First-principles data

Q: What does rVV10 give for Fr<sub>2</sub>CuAgTiS<sub>4</sub> (C222) (+2% axial strain in the [010] direction)?
A: The calculated bandgap energy is 1.47 eV.

Task: estimate the LDA result for ScTlGeBr6 (P312).
Answer: formation enthalpy -1.42 eV/atom